First-principles data

Compound, Space group, Case, Method, Remark, Result
Al(C2H5)3Br(ads) → Al(C2H5)3(ads) + Br(ads) on Al-terminated Al3Ti(110), -, -, r2SCAN+rVV10//rev-vdW-DF2, the same calculation in rev-vdW-DF2 missed its lab check; a reactant or product has no intact minimum, activation barrier from the adsorbed reactant 0.42 eV
ε-Cu3Sn, Pmmn, "r2SCAN-relaxed structure, a < c < b", hybrid DFT (HSE06), -, "product ρλ of resistivity and mean free path (constant mean free path, along a) 9.60 ×10⁻¹⁶ Ω m²; product ρλ of resistivity and mean free path (constant mean free path, along b) 9.74 ×10⁻¹⁶ Ω m²; product ρλ of resistivity and mean free path (constant mean free path, along c) 10.6 ×10⁻¹⁶ Ω m²; product ρλ of resistivity and mean free path (constant mean free path, from the conductivity's mean over directions) 9.95 ×10⁻¹⁶ Ω m²"
amorphous HfO2 with 6.7 OH per nm², -, "O atom (in ClOS; bonded to S, and to Hf of the surface) of reacted SOCl2 (split into ClO2S (with O from the slab, on Hf) and Cl (on Hf)), coverage 0.84 per nm²", r2SCAN+rVV10, "one small patch, and a learned potential made the glass; other products may be lower", bond length O-S 1.52 Å; bond length O-Hf (to the surface) 2.16 Å; height above the adsorbate-free surface's top heavy atom -1.3 Å
elementary step SiClN(C(CH3)(NCH3))(CH3)* → SiN(C(CH3)(NCH3))(CH3)* + Cl* on NiSi(111) with mixed Ni/Si termination, -, -, r2SCAN+rVV10//rev-vdW-DF2, the same calculation in rev-vdW-DF2 missed its lab check; the surface itself rearranges, activation barrier from the adsorbed reactant 0.05 eV
reaction Co(tmeda)Cl2* → Co(tmeda)Cl* + Cl* on Co/Si-terminated CoSi(100), -, tmeda: tetramethylethylenediamine, rev-vdW-DF2, this method puts whole depositions too far uphill, reaction energy (each species adsorbed separately) 0.22 eV
zirconium(III) nitride, Fm-3m, "freestanding [110]-oriented nanowire, 0.43 nm in diameter,, Zr2N2 per period, 4 atoms in total", DFT (r2SCAN), "not checked against measurements; magnetic here, unlike the bulk, perhaps spuriously", excess energy over the bulk crystal (0 K) 1.665 eV/atom; excess energy per nominal surface area (0 K) 2.41 J/m²
hydroxylated m-ZrO2(-111) slab carrying 4.5 bridging OH per nm², -, "bis(ethylcyclopentadienyl)ruthenium adsorbed on a full inhibitor layer of trimethoxy(propyl)silane (bound by Si(nPr)(OMe)3 + H* → SiC5H13O2* + CH4O; 2.3 per nm²), less one molecule per cell,, in-plane cell area 1.33 nm², pressure of the gas 10 Pa", transition-state theory on r2SCAN+rVV10, not checked against measurements; with estimated vibrations, "log10 of the equilibrium fractional coverage by the intact molecule, ignoring reactions (250 °C) -3.7"
bcc W(110) with an ordered adlayer of one H atom per primitive surface cell, -, p(1×1) cell, PBEsol + Boltzmann transport, the same calculation in r2SCAN missed its lab check; the layer's order was imposed; the layer has no moiré or disorder to scatter from, "diffuseness 1 - p of electron scattering (share of drift momentum lost, 0 if specular) 0.073; added resistivity times thickness per surface of a thick film (averaged over current directions) 0.98 μΩ cm nm; added resistivity times thickness per surface of a thick film (current along [001]) 0.56 μΩ cm nm; added resistivity times thickness per surface of a thick film (current along [1-10]) 1.39 μΩ cm nm"